DFT results

Li4C3 (C2/m, No. 12), element: C by r²SCAN => mean screening shift of the C 1s core level -0.01 eV